DFT results

| Crystal | Symmetry | Method | Average volume per atom [Å^3/atom] |
|---|---|---|---|
| hexagonal UAuGa | P63/mmc | r²SCAN | 19.8 |
| TaCoGe | P42/mmc | MACE-MPA-0 (machine-learned potential) | 15.9 |